First-principles data

Q: What does DFT (r2SCAN) give for bcc Mo symmetric tilt Σ9 (114)/[11̄0] GB with Ca solute (most stable solute configuration, Γ = 1/0.84 atoms/nm²)?
A: The nearest Mo neighbor distance of the Ca solute is 2.87 Å, the Bader charge on the Ca solute atom is 1.24 e and the Voronoi cell volume of the Ca solute is 20.9 Å3.